Calculated properties

Crystal	Space group	System	Theory	Remark	Result
O7Si2SrTi	Cmcm, orthorhombic	-	HSE06	-	calculated maximum gap around the Fermi energy 5.817 eV; calculated E_LUMO − E_HOMO 5.817 eV
IrNbO9W	P3, trigonal	O_i (q = 0) center, 36-atom supercell	r2SCAN	doubtful: the result may have an error that comes from the set-up or the analysis	maximum atomic displacement in the host lattice 1.192 Å
Ag6SbSn	P-6m2, hexagonal	-	HSE06	-	electronic DOS in a window of about ±0.4 eV centered on the Fermi energy 0.237 states/eV per atom
ordered CdGe0.5Si0.5P2	I-4, tetragonal	Sn_P center, 1 out of 20	DSH	-	total spin magnetic moment of the cell 1 Bohr magnetons; largest on-site spin moment 0.264 Bohr magnetons